{"compound": "trigonal SnTiSSe3", "space_group": "P3m1", "method": "rev-vdW-DF2", "remark": "doubtful: it includes the strain energy of another functional's geometry", "formation enthalpy [eV atom⁻¹]": -0.76}
{"compound": "triclinic HfZr3O8", "space_group": "P1", "method": "PBE", "remark": "doubtful: it includes the strain energy of another functional's geometry", "formation enthalpy [eV atom⁻¹]": -3.46}